Compound  Space group  Case  Method  Remark  Result
InSiS3  P-31m  -  r²SCAN+rVV10  -  lattice thermal conductivity along the a axis at 300 K from the Boltzmann transport equation with r2SCAN 6.84 W/(m K); lattice thermal conductivity along the b axis at 300 K (BTE, r2SCAN) 6.84 W/(m K); phonon thermal conductivity along the c axis at 300 K from r2SCAN Boltzmann transport calculations 2.12 W/(m K); Λ at κ_cum/κL = 0.5 (r2SCAN phonon BTE, 300 K) 89.1 nm; isotope-pure κph at T = 300 K, averaged over directions (BTE, r2SCAN) 5.29 W/(m K); 4-phonon to total scattering rate ratio for heat-carrying modes (phonon BTE, r2SCAN, 300 K) 6.4 %
Ni12Mn3Nb  P4/mmm, #123  -  r2SCAN  -  formation energy from the elements -0.21 eV atom⁻¹
SnPtS  Pca21, #29  -  r2SCAN  -  elastic shear modulus 68 GPa; elastic modulus (E) 172 GPa
GaZnON  Pca21, #29  -  r2SCAN  -  electron-phonon coupling strength calculated with r2SCAN for 0.05 added electrons per atom 0.193; α²F-weighted log-average phonon energy from r2SCAN with 0.05 excess electrons per atom 38.9 meV; superconducting critical temperature Tc at an electron doping of 0.05 per atom (anisotropic theory, r2SCAN) 0.0 K; SC transition temperature (r2SCAN, electron-doped, 0.05 e⁻/atom) 0.0 K
MgBiF6  R-3, #148  -  r2SCAN  -  mean atomic volume 14.2 Å3/atom
ordered MgSe0.5S0.5  Pna21, #33  temperature: 300, mass of: S, mass: 79.0  Boltzmann equation in r²SCAN, with S's mass set to 79  -  relative coherence contribution to the lattice thermal conductivity at 300 K (BTE, r2SCAN, one element's mass changed) 1.44 %; four-phonon contribution to the total scattering rate of heat-carrying phonons at 300 K with one element's mass modified (BTE, r2SCAN) 14.6 %; mean free path above which phonons carry half of the heat at 300 K (Boltzmann transport equation, r²SCAN, altered mass for one element) 80.0 nm; lattice thermal conductivity along the a axis at 300 K from the Boltzmann transport equation in r2SCAN with the atomic mass of one element changed 18.84 W/(m K); b-axis lattice thermal conductivity at 300 K (BTE, r2SCAN) with the atomic mass of one element changed 18.97 W/(m K); κph ∥ c (300 K, phonon BTE, DFT-r2SCAN, modified mass for one element) 21.89 W/(m K)
CoSc6Sb2  P-62m, #189  -  r²SCAN+rVV10  -  elastic shear modulus 48 GPa; elastic modulus (E) 119 GPa
Li3YIn4  Im-3m  -  r²SCAN+rVV10  -  mean atomic volume 22.0 Å3/atom
Sn3Hg3La2  Pmmm, #47  -  r²SCAN+rVV10  -  mean atomic volume 26.3 Å3/atom
SbSeS5  P1  -  DD-r²SCANH with spin-orbit coupling  -  minimum direct energy gap less the fundamental gap with the dielectric-dependent hybrid DD-r²SCANH 0.01 eV
Ir3NiSi2  P-4m2, #115  (113) slab, no spin  r2SCAN  -  electron work function 5.10 eV
RbInTe2  I4/mcm  -  Boltzmann equation in r²SCAN+rVV10  -  coherence fraction κC/(κP + κC) at 300 K from r2SCAN BTE calculations 4.62 %; highest-to-lowest directional ratio of lattice thermal conductivity κl at 300 K obtained by solving the BTE with r2SCAN force constants 2.35; r2SCAN BTE phonon thermal conductivity κph in the direction of poorest heat conduction at 300 K 1.01 W/(m K); mean fractional phonon linewidth at T = 300 K from r²SCAN Boltzmann transport calculations 2.07 %; orientation-averaged phonon thermal conductivity at 300 K from r²SCAN Boltzmann transport calculations 1.46 W/(m K)
Fe7Ge  Fm-3m, #225  (100) slab  r2SCAN  -  surface energy 2.18 J/m2
Sc3YS6  R-3, #148  -  DD-RSH-CAM with spin-orbit coupling  -  theoretical bandgap energy 3.37 eV
BiPdNd  F-43m, #216  -  r²SCAN+rVV10  -  elastic shear modulus 41 GPa; elastic modulus (E) 107 GPa
Zn4Cu4Ca3  I-43m, #217  -  r²SCAN with the coupling to phonons  -  r2SCAN electronic specific heat coefficient γ, including any spin-orbit correction 10.38 mJ/(mol K²)
Ru2Ba3O9  R-3c, #167  -  r2SCAN  -  max. atomic moment 0.94 Bohr magnetons; saturation magnetic polarisation Js 0.23 T; energy of the lowest non-ferromagnetic order relative to the ferromagnetic state 9 meV per magnetic atom
Sr2IrCu  R3m  -  optB86b-vdW  -  density 5.92 g/cc; energy relative to the most stable decomposition products 21 meV atom⁻¹; DOS at EF 0.47 per eV per atom
TaVC2  R-3m  -  PBEsol with the coupling to phonons  -  electronic heat capacity coefficient γel 6.36 mJ/(mol K²)
BaGeTeO6  P-6c2  -  HSE06  -  theoretical minimum direct energy gap 5.32 eV
CaCu2Sc2O6  C2/m  -  r²SCAN+U  -  magnetization M 0.00 μB per atom
SnSrTeO6  P312, #149  -  HSE06  -  theoretical minimum direct energy gap 4.72 eV
Cr2MnK2S6  C2/m, #12  temperature: 300, mass of: K, mass: 137.3  Boltzmann equation in r²SCAN, with K's mass set to 137.3  without scattering by spins  b-axis lattice thermal conductivity at 300 K (BTE, r2SCAN) with the atomic mass of one element changed 5.87 W/(m K); κph ∥ c (300 K, phonon BTE, DFT-r2SCAN, modified mass for one element) 1.75 W/(m K)
sodium orthothioborate (Na3BS3)  C2/c, #15  -  r2SCAN  -  formation energy from the elements -1.14 eV atom⁻¹